Computed values

At the r2SCAN+rVV10 level, a gain peak (mostly the Ge-H stretch of GeH bonded to three Ge) in the infrared difference spectrum (after less before, reacting groups only, field normal to the surface, 20 cm-1 line width) of the step GeH4(g) → GeH3* + H* (at the two atoms of one dimer (bare Ge and bare Ge)) on clean Ge(001)-2×1 (2.6 nm² cell) (remark: the product may have lower forms) shows an ω_harm of 2045 cm⁻¹.
At the GGA-PBEsol level, the band of the antisymmetric Si-C stretch of CH3 bonded to Si (mixed with the rock of CH3 bonded to Si; one mode per cell) at the reacting site after the step O-H* + SiMe3(NMe2) → O-SiMe3* + HNMe2 on β-Si3N4(0001) (OH: 6.0 nm⁻², NH: 6.0 nm⁻²) (lateral cell size 1.5 nm²) (remark: such values missed their lab check in r2SCAN+rVV10; the product may have lower forms) shows an ω_harm of 669 cm⁻¹.
According to r2SCAN+rVV10, the band of the symmetric C-H stretch of CH3 bonded to N (6 modes per cell) at the reacting site after the step O-H* + Hf(NMe2)4 → O-Hf(NMe2)3* + HNMe2 on Si0.5Ge0.5(100), with OH on each dimer's Si and H on its Ge, on alternate sides of the row (lateral cell size 1.2 nm²) (remark: one random arrangement of the alloy; the product may have lower forms) has an intensity-weighted band center in the harmonic approximation of 2920 cm⁻¹, a ν_anh (Morse estimate) of 2788 cm⁻¹ and a harmonic frequency with H replaced by D of 2098 cm⁻¹.
At the HSE06 at r2SCAN's lattice level, a tellurium vacancy neighboring a hydrogen interstitial defect in sphalerite-type cadmium(II) telluride (charge +1, C2v symmetry, local vibrational mode: the highest of 3, an asymmetric Cd-H-Cd stretch) (remark: rough, as the stretch pulls hard on its neighbours) shows an ω_harm (64-site cell, 1 k-point) of 1106 cm⁻¹.
At the GGA-PBEsol level, the band of the O-H stretch of hydrogen-bonded OH bonded to Si (one mode per cell) at the reacting site before the step O-HfCl3* + tBuOH → O-HfCl2(OtBu)* + HCl (earlier: HfCl4 binds at O-H and loses Cl as HCl) on α-cristobalite SiO2(101) with 4.9 single silanols per nm² (1.6 nm² cell) (remark: such values missed their lab check in r2SCAN+rVV10) shows an ω_harm of 3441 cm⁻¹.
According to r²SCAN, interstitial H next to interstitial H in rhombohedral LaAlO3 (space group R-3c) (charge 0, Ci symmetry, local vibrational mode: the 2nd highest of 5, a hindered rotation of H2, far from harmonic) has a harmonic vibrational wavenumber of 1787 cm⁻¹ and a harmonic wavenumber with deuterium substituted for both of the defect's hydrogen atoms of 1264 cm⁻¹.
At the RPBE at r2SCAN's lattice level, a boron substitutional on silicon neighboring a phosphorus substitutional on silicon in disilicon dinitride oxide (space group Cmc21, orthorhombic) (charge 0, C1 symmetry, local vibrational mode: the 2nd highest of 2, mostly of atoms other than the defect's P and B, in a phonon gap) (remark: its lab check passed, but had no case like this) shows a harmonic vibrational wavenumber of 853 cm⁻¹.
At the rev-vdW-DF2 level, the band of the symmetric Mo-O stretch of OH bonded to three Mo (one mode per cell) at the reacting site before the step OH* → O* + H* (earlier: OH is adsorbed alone) on clean (110) surface of molybdenum (lateral cell size 1.1 nm²) (remark: such values missed their lab check in r2SCAN+rVV10) shows an ω_harm of 444 cm⁻¹.
According to r2SCAN+rVV10, the band of the bend of CH bonded to two C and Ru (mixed with the C-C stretch of CH bonded to two C and Ru; umbrella of CH3 bonded to C; the highest in wavenumber of 5 such; 2 modes per cell) at the reacting site after the step O-H* + Ru(EtCp)2 → O-Ru(EtCp)* + EtCpH on hydroxylated α-Al2O3(0001), with 15.3 bridging OH per nm² (1.4 nm² cell) (remark: such values missed their lab check in r2SCAN+rVV10; the product may have lower forms) has an intensity-weighted band center in the harmonic approximation of 1386 cm⁻¹.
At the r2SCAN+rVV10 level, the band of the scissor of NH2 bonded to Al (the higher in wavenumber of 2 such; 2 modes per cell) at the reacting site after the step N-H* + N-Hf(NH2)3* → (N)2Hf(NH2)2* + NH3 (earlier: HfCl4 binds at N-H and loses Cl as HCl, then NH3 replaces the grafted group's Cl with NH2, releasing HCl (three times)) on NH2/H-terminated AlN(10-10) (one NH2 on each surface Al, one H on each surface N) (lateral cell size 0.9 nm²) (remark: the product may have lower forms) shows an intensity-weighted band center in the harmonic approximation of 1569 cm⁻¹ and a harmonic frequency with H replaced by D of 1161 cm⁻¹.
At the rev-vdW-DF2 level, the band of the Hf-O stretch of OH bonded to two Hf (the lower in wavenumber of 2 such; one mode per cell) at the reacting site before the step O-HfCl3* + H2O → O-HfCl2(OH)* + HCl (earlier: HfCl4 binds at O-H and loses Cl as HCl) on hydroxylated (-111) surface of monoclinic HfO2 with 2.3 terminal OH/nm² and 2.3 bridging OH/nm² (lateral cell size 1.3 nm²) (remark: such values missed their lab check in r2SCAN+rVV10; less sure, as it couples to atoms that were held) shows an ω_harm of 420 cm⁻¹.
At the PBEsol at r2SCAN's lattice level, a carbon substitutional on oxygen neighboring a zinc substitutional on gallium in monoclinic gallia (charge 0, at a 3-fold site of O and a 4-fold site of Ga, C1 symmetry, local vibrational mode: the only one, mainly a stretch of O-C) (remark: its lab check passed, but had no case like this; may lie within the host's longitudinal optical band) shows a harmonic vibrational wavenumber of 862 cm⁻¹.
According to GGA-PBEsol, the band of the symmetric Ru-C stretch of CH bonded to two C and Ru (mixed with the motion of the slab's own bonds; one mode per cell) at the reacting site after the step Si-H* + Ru(EtCp)(dmpd) → Si-Ru(EtCp)* + Hdmpd (dmpd = 2,4-dimethylpentadienyl) on 2×1-reconstructed (100) face of silicon with one hydrogen atom chemisorbed on every dimer atom (lateral cell size 1.2 nm²) (remark: the product may have lower forms; less sure, as it couples to atoms that were held) has an ω_harm of 409 cm⁻¹.
At the GGA-PBEsol level, the band of the bend of OH bonded to two Zn (mixed with the bend of OH bonded to Ga; the higher in wavenumber of 2 such; one mode per cell) at the reacting site before the step O-SiH2(NEt2)* + H2O → O-SiH2(OH)* + HNEt2 (earlier: SiH2(NEt2)2 binds at O-H and loses NEt2 as HNEt2) on a-InGaZnO4 surface at a coverage of 6.9 OH/nm² (lateral cell size 1.2 nm²) (remark: such values missed their lab check in r2SCAN+rVV10; one small patch, and a learned potential made the glass) shows an ω_harm of 929 cm⁻¹.
According to HSE06 at r2SCAN's lattice, B on Si's site next to La on Hf's site in HfSiO4 (space group I41/amd) (charge 0, Cs symmetry, local vibrational mode: the 3rd highest of 3, in a phonon gap) (remark: its lab check passed, but had no case like this) has a harmonic vibrational wavenumber of 843 cm⁻¹.
At the GGA-PBEsol level, the band of the rock of CH3 bonded to N (mixed with the antisymmetric deformation of CH3 bonded to N; the highest in wavenumber of 3 such; 4 modes per cell) at the reacting site after the step Ti(NMe2)4 → Ti(NMe2)3* + NMe2* on clean (111) surface of iridium (lateral cell size 1.0 nm²) (remark: such values missed their lab check in r2SCAN+rVV10; the product may have lower forms) shows an intensity-weighted band center in the harmonic approximation of 1217 cm⁻¹.